DFT results

Task: estimate the r²SCAN linear response result for cubic manganese oxide (MnO) in F-43m (transition: Néel).
Answer: Curie-Weiss temperature from linear response -1356 K, width of the magnon spectrum calculated by linear response 78 meV and magnon velocity from linear response 26.7 km s⁻¹
In the lab, MnO (fcc, Fm-3m) shows a Curie-Weiss temperature of -610 K.

Q: What does r²SCAN linear response give for trigonal manganese selenide (MnSe) in P-3m1 (transition: Néel)?
A: The Curie-Weiss temperature from linear response is -1555 K.
In experiments on MnSe (α, Fm-3m), the Curie-Weiss temperature is -361 K (magnetic susceptibility).

Q: What does r²SCAN linear response give for cubic barium manganese rhenium oxide (Ba2MnReO6) in Fm-3m (transition: Curie)?
A: The Curie-Weiss temperature from linear response is 292 K and the width of the magnon spectrum calculated by linear response is 47 meV.

Q: What does r²SCAN linear response give for RbCuCl2F in I4/mcm (transition: Néel)?
A: The Curie-Weiss temperature from linear response is -286 K, the width of the magnon spectrum calculated by linear response is 272 meV and the magnon velocity from linear response is 140.3 km s⁻¹.